Calculated properties

| crystal | symmetry | theory | remark | result | experiment |
|---|---|---|---|---|---|
| PbSnS2 | R-3m | PBEsol0 | doubtful: the step to a band edge, which was taken from another method's bands, may not hold here | calculated band gap Eg 0.80 eV | PbSnS2 (Pnma): optical gap = 1.05 eV |
| B2 CuSc | Pm-3m | PET-OMAD-S (machine-learned potential) | - | aggregate compressional wave velocity VP 5.152 km/s; transverse wave speed cT in a polycrystalline solid 2.734 km/s; θD from elastic constants 357.0 K | - |